Computed values

According to SevenNet-0+D3(BJ) (machine-learned potential), potassium hexafluoropalladate(IV) (Fm-3m, no. 225) has a shear modulus (Hill average) of 10.26 GPa, a Young's modulus (Hill average) of 27.21 GPa, an elastic constant C11 of 36.79 GPa, an elastic constant C12 of 20.71 GPa, an elastic constant C44 of 12.08 GPa and a Poisson's ratio (Hill average) of 0.326.
According to vdW-DF, Mg4ZnO5 (R-3m) (remark: doubtful: it includes the strain energy of another functional's geometry) has an energy of formation of -2.6 eV/atom.